{"compound": "LiNiBr3", "space_group": "R3c", "method": "r2SCAN+U+rVV10", "magnetic moment [μ_B/atom]": 0.00}
{"compound": "CeCo3Si2", "space_group": "P6/mmm", "method": "GGA-PBE", "magnetic moment [μ_B/atom]": 0.00}